r2SCAN+rVV10 gives LaAsS [Pnma] an atomic volume of 23.9 A^3/atom. r2SCAN+rVV10 predicts that AgPd2Se3 [P-3m1] has an atomic volume of 20.0 A^3/atom. r²SCAN gives Pb7In16TiO40 [Fmm2] an atomic volume of 14.8 A^3/atom. r²SCAN gives Ti6PdGaN2 [Amm2] an atomic volume of 13.6 A^3/atom. r²SCAN gives Zr2ReIn [Fm-3m] an atomic volume of 19.8 A^3/atom. r2SCAN+rVV10 predicts that Ni2SbSe2 [P6_3/mmc] has an atomic volume of 18.1 A^3/atom. HSE06 gives Ba2Sc2O5 [Ima2] an atomic volume of 16.2 A^3/atom. r²SCAN gives CaLaGe3 [Cmcm] an atomic volume of 25.2 A^3/atom.